{"formula": "Cl atom elimination from Ga(GeH3)Cl2 upon gas-phase electron capture to leave the Ga(GeH3)Cl⁻ anion", "xc": "PBE0-D3(BJ)//ωB97X-D3(BJ)", "remark": "not checked against measurements", "thermodynamic threshold energy at 0 K [eV]": 1.94}
{"formula": "gas-phase dissociative ionization e⁻ + i-C3F7OCH3 → CH3OCFCF3⁺ + CF3 + 2 e⁻", "case": "parent molecule: heptafluoroisopropyl methyl ether", "xc": "PBE0-D3(BJ)//ωB97X-D3(BJ)", "thermodynamic threshold energy at 0 K [eV]": 11.01}
{"formula": "dissociative electron capture by gaseous CFClBr to give CFBr + Cl⁻", "xc": "r2SCAN-D4//ωB97X-D3(BJ)", "remark": "not checked against measurements", "thermodynamic threshold energy at 0 K [eV]": -0.74}
{"formula": "the gas-phase dissociative electron attachment e⁻ + Rh(O)H2 → Rh(O)H⁻ + H", "xc": "ωB97M-V//ωB97X-D3(BJ)", "remark": "not checked against measurements; a ground state's spin is unsure", "thermodynamic threshold energy at 0 K [eV]": 0.70}
{"formula": "gas-phase dissociative electron attachment e⁻ + TeH(NMe2) → Te(NMe2) + H⁻", "xc": "CCSD(T)//ωB97X-D3(BJ)", "remark": "not checked against measurements", "thermodynamic threshold energy at 0 K [eV]": 1.83}
{"formula": "dissociative electron capture by gaseous AlH(OH) to give Al(OH) + H⁻", "xc": "ωB97M-V//ωB97X-D3(BJ)", "remark": "not checked against measurements", "thermodynamic threshold energy at 0 K [eV]": 0.54}
{"formula": "Br atom elimination from BH2Br upon gas-phase electron capture to leave the BH2⁻ anion", "xc": "PBE0-D3(BJ)//ωB97X-D3(BJ)", "remark": "not checked against measurements; a ground state's spin is unsure", "thermodynamic threshold energy at 0 K [eV]": 4.14}
{"formula": "gas-phase dissociative ionization e⁻ + InMe2(OAc) → InMe2 + OAc⁺ (rearranged) + 2 e⁻", "xc": "ωB97M-V//ωB97X-D3(BJ)", "remark": "not checked against measurements", "thermodynamic threshold energy at 0 K [eV]": 12.27}
{"formula": "gas-phase ion-pair formation e⁻ + GaMe3(PMe3) → GaMe3⁻ + PMe3⁺ + e⁻", "xc": "B2GP-PLYP-D3(BJ)//ωB97X-D3(BJ)", "remark": "not checked against measurements", "thermodynamic threshold energy at 0 K [eV]": 8.70}
{"formula": "the gas-phase dissociative ionization e⁻ + GeEtCl → GeEt + Cl⁺ + 2 e⁻", "xc": "B2GP-PLYP-D3(BJ)//ωB97X-D3(BJ)", "remark": "not checked against measurements", "thermodynamic threshold energy at 0 K [eV]": 17.03}
{"formula": "gas-phase dissociative electron attachment e⁻ + Sn(OtBu)3 → Sn(OtBu)2 + OtBu⁻", "xc": "B2GP-PLYP-D3(BJ)//ωB97X-D3(BJ)", "remark": "not checked against measurements", "thermodynamic threshold energy at 0 K [eV]": -0.36}
{"formula": "dissociative electron capture by gaseous MoCl5(SH) to give MoCl4(SH) + Cl⁻", "xc": "r2SCAN-D4//ωB97X-D3(BJ)", "remark": "not checked against measurements", "thermodynamic threshold energy at 0 K [eV]": -2.23}
{"formula": "gas-phase EI fragmentation pathway AlCl(NH2)2 + e⁻ → Al(NH2)2 + Cl⁺ + 2e⁻", "xc": "r2SCAN-D4//ωB97X-D3(BJ)", "remark": "not checked against measurements", "thermodynamic threshold energy at 0 K [eV]": 18.19}
{"formula": "dissociative electron capture by gaseous MoF3(NH2) to give MoF2(NH2) + F⁻", "xc": "B2GP-PLYP-D3(BJ)//ωB97X-D3(BJ)", "remark": "not checked against measurements", "thermodynamic threshold energy at 0 K [eV]": 1.22}
{"formula": "gas-phase electron–VBr4 collision process yielding the VBr3⁺ fragment ion, a neutral Br atom and 2 free electrons", "xc": "ωB97M-V//ωB97X-D3(BJ)", "remark": "not checked against measurements", "thermodynamic threshold energy at 0 K [eV]": 11.31}
{"formula": "gas-phase ion-pair formation e⁻ + InMe(nPr) → InMe⁻ + nPr⁺ (rearranged) + e⁻", "xc": "PBE0-D3(BJ)//ωB97X-D3(BJ)", "remark": "not checked against measurements", "thermodynamic threshold energy at 0 K [eV]": 7.90}